TiTaMoCo intermetallic (space group F-43m) by PBEsol → bulk modulus 218 GPa
Rh2ZnB (space group Cmcm) by PBEsol → bulk modulus 230 GPa
HfVAu4 (space group P4/mmm) by PBEsol → bulk modulus 170 GPa
Sc6AlN7 (scandium aluminum nitride) (space group Immm) by PET-OMat-S+D3(BJ) (machine-learned potential) → bulk modulus 210 GPa
Pd8BiP3 (palladium bismuth phosphide) (space group Cm) by PET-MAD-S 1.6 (machine-learned potential) → bulk modulus 109 GPa
Mg2Cd4Se2S3Te (space group Cm) by PET-OMAD-S (machine-learned potential) → bulk modulus 51 GPa
HfNb2Zr3GeSi2 (space group Amm2) by PET-MAD-S 1.6 (machine-learned potential) → bulk modulus 130 GPa
Cs2SnPbSe6 (cesium tin lead selenide) (space group P1) by PET-OMAD-S (machine-learned potential) → bulk modulus 14 GPa
Rh2Ir3Pt3 (space group C222) by r²SCAN → bulk modulus 315 GPa
Co2PdPtNi5 (space group Cm) by r²SCAN → bulk modulus 212 GPa
KGaSe2 (space group C2/c) by PBEsol → bulk modulus 16 GPa
Cu2InSe2S (space group Cc) by PET-OMat-S (machine-learned potential) → bulk modulus 61 GPa
Cd2ZnS2Te (space group P3m1) by PET-OMAD-S+D3(BJ) (machine-learned potential) → bulk modulus 58 GPa
AgCuIn4 intermetallic (space group P4/mmm) by PBEsol → bulk modulus 64 GPa
HfZr2N (hafnium zirconium nitride) (space group R-3m) by PET-OMat-S (machine-learned potential) → bulk modulus 118 GPa
ordered Ta1.75Nb0.25C (space group P3m1) by PET-OMat-S (machine-learned potential) → bulk modulus 230 GPa
TiIr intermetallic (space group Cmcm) by SevenNet-l3i5 (machine-learned potential) → bulk modulus 227 GPa
Nb4W2C5 (niobium tungsten carbide) (space group C2) by PBEsol → bulk modulus 277 GPa
YNi4Ga2Al intermetallic (space group R-3m) by SevenNet-l3i5 (machine-learned potential) → bulk modulus 127 GPa
TaTiSi3C5 (space group Cm) by PET-OMat-S (machine-learned potential) → bulk modulus 187 GPa
V2RhC (vanadium rhodium carbide) (space group P6_3/mmc) by PBEsol → bulk modulus 263 GPa
BaRhBiO6 (barium rhodium bismuth oxide) (space group P312) by PBEsol → bulk modulus 82 GPa
ordered W0.5Mo0.5SSe (space group C2/m) by rVV10 → bulk modulus 52 GPa
ordered Hf0.5Zr0.5Pd2In (space group P-6m2) by PET-MAD-S 1.6 (machine-learned potential) → bulk modulus 138 GPa
RbScGeBr6 (space group P312) by PET-MAD-S 1.6+D3(BJ) (machine-learned potential) → bulk modulus 14 GPa
ordered Ga2SiTe0.5Se0.5 (space group I-4) by PET-OMAD-S (machine-learned potential) → bulk modulus 57 GPa
ordered Ba0.5Ca0.5As (space group P-6m2) by HSE06 → bulk modulus 42 GPa
SrNiGa3 (space group I4mm) by PBEsol → bulk modulus 73 GPa
Cs2U2O6BrCl (space group Pm) by MACE-MPA-0 (machine-learned potential) → bulk modulus 21 GPa
VSnS4 (vanadium tin sulfide) (space group Imma) by MACE-MPA-0 (machine-learned potential) → bulk modulus 41 GPa
SrBiO3 (space group R3) by r²SCAN → bulk modulus 95 GPa
Cs3RbK2Sb2 (space group P3m1) by r²SCAN → bulk modulus 11 GPa